HSE06 hybrid DFT predicts that SnMgO2 (Ama2, #40) has a theoretical Eg of 3.03 eV.

DFT (PBEsol) gives a neutral vacant O site (5-fold site) in ZnCuBa2O4 (P4/mmm, #123) (32-atom simulation cell) a N(E) within ~0.4 eV of EF of 0.119 states/eV per atom.

DFT (PBEsol) gives InAlNSb (P3m1) a N(E) within ~0.2 eV of EF of 0.242 states/eV per atom.

vdW-DF-cx gives a (110)-oriented CuIrHfSc surface (F-43m, #216) (11.4-Å-thick slab) a theoretical Eg of 0.00 eV.

HISS predicts that Al8Sc3La (Cm, #8) has a N(E) within ~0.4 eV of EF of 0.423 states/eV per atom.

GAM gives BiMnMg14 (P-6m2, #187) a N(E) within ~0.4 eV of EF of 0.485 states/eV per atom, a DOS spin polarization near EF of -13.33 % and a maximum atom-resolved spin moment of 4.151 μB.

r2SCAN meta-GGA gives a neutral Mo-on-Al antisite in Sr3Al2MoO9 (P-3m1) (45-atom cell) a theoretical maximum gap around the Fermi energy of 1.348 eV and a theoretical HOMO-LUMO gap of 0.320 eV.

DFT-LDA gives a (010)-oriented InSb2Se surface (P-1, #2) (7.0-Å-thick slab) an EA of 3.88 eV.

DFT-LDA gives a substitutional Mo impurity at the Sc site (5-fold site) in Sc5Te3 (P6_3/mcm, #193) (1 out of 20) a N(E) within ~0.4 eV of EF of 0.908 states/eV per atom.

DFT (PBEsol) predicts that Mg2PbSiP4 (I-4) has a CBM effective mass of 0.34 m_e.

DFT (PBEsol) gives a neutral vacant S site (next to 1 Ca and 5 Sr) in ordered Sr0.8Ca0.2S (I4/mmm, #139) (30-atom simulation cell) (remark: doubtful) a total magnetization of the cell of 0.262 μB and a maximum atom-resolved spin moment of 0.011 μB.

HSE06 hybrid DFT gives Al2Ga3P4Sb (Imm2, #44) (remark: doubtful: it includes the strain energy of another functional's geometry) a formation enthalpy of -0.48 eV atom⁻¹.

r2SCAN meta-GGA gives a substitutional C impurity at the N site in Np2NSb (R-3m, #166) (14.3% C doping) a N(E) within ~0.4 eV of EF of 1.152 states/eV per atom, a DOS spin polarization near EF of 53.15 %, a total magnetization of the cell of 51.45 μB and a maximum atom-resolved spin moment of 3.583 μB.

DFT (PBEsol) gives a substitutional Cl impurity at the N site in FeBa3N3 (P6_3/m, #176) (1 out of 12) a cell length a of 8.052 Å, a unit cell dimension c of 5.570 Å, a mean shortest interatomic distance from the doping site of 2.304 Å and a relative change in volume per atom of 3.893 %.

BEEF-vdW predicts that a substitutional Sb impurity at the Ta site in Ta4N5 (I4/m, #87) (1 out of 16) (remark: doubtful: it includes the strain energy of another functional's geometry) has an energy of substitution of 6.10 eV.

MACE-MPA-0 (machine-learned potential) gives CuScBaSe3 (Cmcm, #63) a Hill shear modulus of 26.40 GPa, a Young's modulus (Voigt–Reuss–Hill average) of 66.55 GPa, a maximum phonon frequency at Γ (simulation cell) of 230.3 cm^-1, a νH of 0.260, a longitudinal acoustic velocity (polycrystalline average) of 3.875 km s⁻¹ and an aggregate shear-wave velocity VS of 2.206 km s⁻¹.